Simulation summary

rhombohedral BeCd6Te7 (beryllium cadmium telluride) in R3 was studied in r2SCAN, where its K0 equals 43 GPa.
Cd3MgO in Pm-3m was studied in r2SCAN, where its K0 equals 66 GPa.
LaCu4Sn2 in I4/mcm was studied in PET-OMat-S (machine-learned potential), where its K0 equals 86 GPa.
Within HSE06, orthorhombic HfPb intermetallic in Cmcm is found to have a K0 of 96 GPa.